crystal, symmetry, case, method, result
Fe3Pd5, Cmmm, "neutral Fe vacancy (next to 2 Fe and 10 Pd), 32-atom cell", SOGGA, density of states N(E) averaged over approximately EF ± 0.4 eV 0.904 states/eV per atom; near-EF spin polarization -56.89 %; total magnetic moment per cell 41.11 μ_B; largest on-site spin moment 3.165 μ_B
AgMgSe2O6, C2/m, -, r2SCAN meta-GGA, density of states N(E) averaged over approximately EF ± 0.4 eV 0.213 states/eV per atom
Sn4In2CuAu, P3m1, "neutral Sn vacancy defect (Vac_Sn) (next to 3 Au and 3 Cu), 32 atoms/cell", HSE06 hybrid DFT, density of states N(E) averaged over approximately EF ± 0.4 eV 0.425 states/eV per atom
FeAl5, I4/mcm, -, DFT-LDA, density of states N(E) averaged over approximately EF ± 0.4 eV 0.610 states/eV per atom
In3CuPd12, P4/mmm, -, r2SCAN meta-GGA, density of states N(E) averaged over approximately EF ± 0.4 eV 0.747 states/eV per atom
V8Ta3Hf, P3m1, -, HISS, density of states N(E) averaged over approximately EF ± 0.4 eV 0.918 states/eV per atom
TiMo7, R-3m, "neutral Ti-on-Mo antisite (site 2 of 3), 32-atom cell", r2SCAN+rVV10, density of states N(E) averaged over approximately EF ± 0.4 eV 0.558 states/eV per atom
Ba5CaSi12, Cm, close pair, r2SCAN meta-GGA, density of states N(E) averaged over approximately EF ± 0.4 eV 0.462 states/eV per atom